Calculated properties

30-µm-thick zinc-blende BN drift layer with a doping concentration of 2×10¹⁵ cm⁻³ by Golden-rule ionisation rates on PBE orbitals with energies corrected to HSE06 → hole ionization threshold 7.93 eV